DFT results

With r2SCAN, we obtain for In2SnTe (I-42d) a volume per atom of 36.5 Å³ per atom.
Calculations on Fe₅Zn₃ (No. 65) with r2SCAN yield a total magnetic moment per atom of 1.61 Bohr magnetons per atom.
With r2SCAN, we obtain for Rb₅YO₄ (No. 61) a total magnetic moment per atom of 0.00 Bohr magnetons per atom.
Calculations on the (112) surface of MnFePd6 (P4/mmm) with the study of a molecule's splitting in DFT (r²SCAN, on a path from the gas that only a learned potential relaxed) (remark: on (112)) yield a ΔE‡_diss from H₂(g) (r²SCAN) of 0 eV.
Calculations on Ag at the Zn position in wurtzite zinc(II) selenide (No. 186) with the study of a defect (r²SCAN, against HSE06's band edges, with one trapped carrier's self-interaction removed) yield an energy of formation of the defect with the Fermi energy at the gap centre, in the growth limit that favours it of 0.23 eV.
Calculations on the (100) facet of Na₇LiSr₈Mn₈H₄₈ (No. 8) with r2SCAN yield an E_surf of 0.40 J/m².
Calculations on the (101) facet of TiAl3-type TaGa₃ with LDA yield a WF of 4.49 eV.
With r2SCAN, we obtain for corundum-type Mg₄Nb₂O₉ a high-frequency dielectric constant ε_∞ of 3.80, a minimum optical phonon frequency at q = 0 of 87 cm⁻¹, a highest zone-centre phonon wavenumber with the longitudinal-optical (LO) correction of 809 cm⁻¹ and a mean wavenumber of the polar vibrational modes of 311 cm⁻¹.